Task: estimate the r2SCAN meta-GGA result for CoFeN2 [P-4m2].
Answer: largest atomic moment 2.74 μB, magnetisation 0.29 T and size of the spin polarisation at Fermi level 22 %

Q: What does r2SCAN meta-GGA give for Ta5Nb4Ni28 [P21/m] (remark: the magnetic order is undecided)?
A: The largest atomic moment is 0.24 μB, the magnetisation is 0.01 T, the size of the spin polarisation at Fermi level is 4 % and the lead of parallel spins over the best other order is 0.0 meV per magnetic atom.

In the lab, Co2Mn0.5Ti0.5Ge (alloy, Fm-3m) shows a saturation moment per atom of 0.85 μB (low temperature compared to Tc, SQUID magnetometry).
Q: What does r2SCAN meta-GGA give for TiMnCo4Ge2 [I41/amd]?
A: The largest atomic moment is 3.32 μB, the magnetisation is 0.86 T, the size of the spin polarisation at Fermi level is 100 % and the lead of parallel spins over the best other order is 129 meV per magnetic atom.

Q: What does r2SCAN meta-GGA give for Cu5CoGa2S8 [I-4m2]?
A: The largest atomic moment is 2.26 μB, the magnetisation is 0.00 T, the size of the spin polarisation at Fermi level is 0.00 % and the lead of parallel spins over the best other order is -19 meV per magnetic atom.